DFT results

fcc Rh symmetric tilt Σ5 (310)/[001] GB with W solute, 0.91 nm² per solute atom; r2SCAN (remark: not checked against measurements); free-surface segregation energy, ΔE_seg^FS, relative to substitutional solute in bulk Rh, for the lowest-energy site on either fracture surface (negative = segregation favored): -0.37 eV